Computed values

We ran r2SCAN meta-GGA on C_Si-Hf_Si in beta-Si3N4 (charge -2, C1 symmetry, local vibrational mode: the highest of 2, mainly a stretch of N-C) and found that its proportion of the vibrational mode's kinetic energy localised on the carbon of the defect is 0.60, its mode kinetic energy fraction on N at 1.31 Å from the defect's C is 0.36 and its angle between the c axis and the displacement of the defect C atom is 60 degrees.
When interstitial C next to interstitial H in diamond cubic Si (Fd-3m) (charge -1, C1 symmetry, local vibrational mode: the highest of 6, mainly a stretch of C-H) is calculated with r2SCAN meta-GGA, the proportion of the vibrational mode's kinetic energy localised on the hydrogen of the defect is 0.93, the proportion of the vibrational mode's kinetic energy localised on the carbon of the defect is 0.07 and the tilt of the defect H atom's oscillation direction away from ⟨110⟩ is 3 degrees.
We ran r2SCAN meta-GGA on Sc_Si-H_i in 4H-SiC (P63mc) (4H polytype, charge -2, Cs symmetry, local vibrational mode: the highest of 3, mainly a stretch of Sc-H) and found that its proportion of the vibrational mode's kinetic energy localised on the hydrogen of the defect is 0.98 and its angle between the c axis and the displacement of the defect H atom is 67 degrees.
We ran r2SCAN meta-GGA on interstitial F next to interstitial H in bixbyite In2O3 (Ia-3) (charge 0, C1 symmetry, local vibrational mode: the highest of 6, mainly a stretch of O-H) and found that its proportion of the vibrational mode's kinetic energy localised on the hydrogen of the defect is 0.94, its mode kinetic energy fraction on O at 0.98 Å from the defect's H is 0.06 and its tilt of the defect H atom's oscillation direction away from ⟨111⟩ is 9 degrees.
When C on Si's site next to interstitial H in alpha-quartz SiO2 (P3221) (charge +1, C1 symmetry, local vibrational mode: the 4th highest of 6, mostly of atoms other than the defect's H and C) is calculated with r2SCAN meta-GGA (remark: may lie within the host's longitudinal optical band), the mode kinetic energy fraction on O at 1.29 Å from the defect's C is 0.30, the mode kinetic energy fraction on O at 1.28 Å from the defect's C is 0.29 and the mode kinetic energy fraction on O at 1.27 Å from the defect's C is 0.28.
We ran r2SCAN meta-GGA on Si_Hf-N_i in monoclinic HfO2 (charge +2, C1 symmetry, local vibrational mode: the highest of 4) and found that its proportion of the vibrational mode's kinetic energy localised on the nitrogen of the defect is 0.64, its mode kinetic energy fraction on O at 1.31 Å from the defect's N is 0.21, its mode kinetic energy fraction on O at 1.32 Å from the defect's N is 0.12 and its proportion of the vibrational mode's kinetic energy localised on the silicon of the defect is 0.03.
We ran r2SCAN meta-GGA on C_Al-H_i in corundum (Al2O3) (charge 0, C3 symmetry, local vibrational mode: the 2nd highest of 4, a bend or wag of H across its bond to C, 2-fold degenerate) and found that its proportion of the vibrational mode's kinetic energy localised on the hydrogen of the defect is 0.92, its mode kinetic energy fraction on O at 1.44 Å from the defect's C is 0.02, its fraction of the mode's kinetic energy on an O atom 1.45 Å from the defect's C (larger fraction of 2 such atoms) is 0.02 and its fraction of the mode's kinetic energy on an O atom 1.45 Å from the defect's C (smaller fraction of 2 such atoms) is 0.02.
We ran r2SCAN meta-GGA on the N_Ga defect in wurtzite GaN (P63mc) (charge 0, C3v symmetry, local vibrational mode: the 4th highest of 4 found about its light atoms, 2-fold degenerate, in a phonon gap) (remark: the structure may be metastable in r2SCAN; further local modes may be missing; may depend on the cell's size and k-points) and found that its proportion of the vibrational mode's kinetic energy localised on the nitrogen of the defect is 0.27, its share of the mode's kinetic energy (on an N 1.55 Å from the defect's N, the highest in share of 3 such) is 0.17, its share of the mode's kinetic energy (on an N 1.55 Å from the defect's N, the 2nd highest in share of 3 such) is 0.16 and its share of the mode's kinetic energy (on an N 1.55 Å from the defect's N, the 3rd highest in share of 3 such) is 0.16.
We ran r2SCAN meta-GGA on Va_O-H_i in zircon-type HfSiO4 (charge +1, Cs symmetry, local vibrational mode: the highest of 2, mainly a stretch of Si-H) (remark: the H fills the vacancy) and found that its proportion of the vibrational mode's kinetic energy localised on the hydrogen of the defect is 0.98 and its angle between the c axis and the displacement of the defect H atom is 59 degrees.
When N_O-Si_Ga in InGaZnO4 (P2/m) (Ga and Zn ordered in rows, charge +1, C1 symmetry, local vibrational mode: the 2nd highest of 4, shared by the defect's N and Si) is calculated with r2SCAN meta-GGA, the proportion of the vibrational mode's kinetic energy localised on the silicon of the defect is 0.40, the proportion of the vibrational mode's kinetic energy localised on the nitrogen of the defect is 0.28 and the mode kinetic energy fraction on O at 1.67 Å from the defect's Si is 0.27.
When C_O-C_O in ordered Hf0.5Zr0.5O2 (Pc) (polar orthorhombic phase, Hf and Zr in alternate (001) planes, charge +2, at a 3-fold site of O, C1 symmetry, local vibrational mode: the only one, mainly a stretch of C-C) is calculated with r2SCAN meta-GGA, the mode kinetic energy fraction on one of the two defect C atoms is 0.50 and the proportion of the vibrational mode's kinetic energy carried by the other atom of the defect's C pair is 0.50.
When Sn_Ga-H_i in monoclinic Ga2O3 (charge 0, at a 6-fold site of Ga, Cs symmetry, local vibrational mode: the highest of 3, an asymmetric Ga-H-Ga stretch) is calculated with r2SCAN meta-GGA, the proportion of the vibrational mode's kinetic energy localised on the hydrogen of the defect is 0.97.
We ran r2SCAN meta-GGA on N_O-H_i in wurtzite ZnO (charge 0, Cs symmetry, local vibrational mode: the 3rd highest of 3, a bend or wag of H across its bond to N) and found that its proportion of the vibrational mode's kinetic energy localised on the hydrogen of the defect is 0.91, its proportion of the vibrational mode's kinetic energy localised on the nitrogen of the defect is 0.03, its fraction of the mode's kinetic energy on a Zn atom 2.03 Å from the defect's N atom is 0.02 and its angle between the c axis and the displacement of the defect H atom is 19 degrees.